First-principles data

Task: estimate the r2SCAN with HSE06 band edges result for the point defect C_{P} in chalcopyrite BeSnP2 (growth conditions giving the lowest defect formation energy).
Answer: energy of defect formation with the Fermi level at the gap centre 2.25 eV

Task: estimate the r2SCAN with HSE06 band edges result for the point defect Va_{Ga} in sodium metagallate (No. 33) (growth conditions giving the lowest defect formation energy) (remark: further charges may be stable).
Answer: energy of defect formation with the Fermi level at the gap centre 5.02 eV

Task: estimate the r2SCAN+rVV10 result for a (0 1 0)-oriented Ag1 Cd1 In1 Se3 surface (No. 8) (top layer Ag1 Cd1 In1 Se3, then Ag1 Cd1 In1 Se3).
Answer: shift of the outer Ag atoms toward the vacuum, relative to the slab midplane -0.65 Å, shift of the outer Cd atoms toward the vacuum, relative to the slab midplane -0.57 Å and shift of the outer In atoms toward the vacuum, relative to the slab midplane -0.57 Å

Q: What does DFT-r2SCAN give for the (H_{i} + H_{i}) complex in rhombohedral perovskite lanthanum aluminium oxide (remark: at or just beyond a band edge in HSE06)?
A: The (0/2−) defect level above the top of the valence band is 4.63 eV.